crystal & space group & case & lab value & theory & remark & result \\
\hline
β-SrSi2(110) slab & I4_1/amd & t_film = 4.7 Å & - & PBE+D3 & doubtful: it includes the strain energy of another functional's geometry & surface energy 0.8 J/m2 \\
SnGeSi2O8 & Cmm2 & In substituting for Si (site 1 of 2), 1 in 4 & - & DFT (PBE) & doubtful & net spin moment of the cell 0.336 μB; largest spin moment on one atom 0.063 μB \\
IrO2 & P42/mnm & - & formation enthalpy -241.5 kJ/mol (298 K) & DFT-LDA & doubtful: it includes the strain energy of another functional's geometry & formation energy -1.2 eV/atom \\
Al2In2BP5 & Cm & - & - & DFT (r2SCAN) & - & volume 20 Å³/atom \\
Sr2ZrRuO6 & I4/m & - & - & WC & - & net magnetic moment 0.2 μB/atom \\
HfTi2N3(10-10) slab & P-3m1 & t_film = 10.7 Å & - & DFT (PBE) & - & density of states within about 0.2 eV of the Fermi level 0.468 states/eV per atom \\
WGeSi & I4mm & - & - & optB86b-vdW & - & density of states within about 0.2 eV of the Fermi level 0.142 states/eV per atom \\
KRbSn2O3 & R-3m & indium-on-tin substitution, 1 of 8 replaced & - & DFT (PBEsol) & - & substitution energy 1.2 eV \\
BiScSTe2 & - & Zn substituting for Sc in a sheet, 25% Zn & - & DFT (PBEsol) & doubtful: the moment doesn't fit the electron count, so bands are partly filled on this k-mesh & net spin moment of the cell 0.556 μB; largest spin moment on one atom 0.057 μB \\
Cd2STe & P3m1 & (11-20) surface, 6.5 Å film & - & DFT-LDA & - & mean distance to the nearest neighbour 2.529 Å; distance between the film's outermost nuclei 4.977 Å; shortest distance between two atoms 2.431 Å \\
ordered Ge0.8Si0.2 & C2/m & neutral interstitial hydrogen atom, periodic cell with 30 atoms & - & DFT-LDA & - & largest shift of a host atom 0.453 Å \\
GeSi3 & Pmm2 & under +1% of biaxial strain in the (100) plane ({110} on the underlying cubic axes) & - & DFT (PBEsol) & - & lattice constant a 3.874 Å; lattice constant b 3.917 Å; lattice constant c 5.534 Å \\
LiCu2Sn & P63/mmc & (10-10) surface, 7.3 Å film & - & DFT (PBE) & - & surface energy 1.5 J/m2 \\
Y2Sc3AlN6 & C2/m & neutral missing scandium atom (site 2 of 2), periodic cell with 36 atoms & - & DFT (PBE) & doubtful & net spin moment of the cell 0.268 μB; largest spin moment on one atom 0.044 μB \\
PdNi2 & P-3m1 & neutral palladium-on-nickel antisite, periodic cell with 27 atoms & - & DFT (PBEsol) & - & mean outward shift of the defect site's first shell of neighbours 0.041 Å; largest shift of a host atom 0.077 Å \\
MoB2(10-10) slab & P6_3/mmc & t_film = 7.6 Å & - & DFT-LDA & doubtful: it includes the strain energy of another functional's geometry & surface energy 3.3 J/m2 \\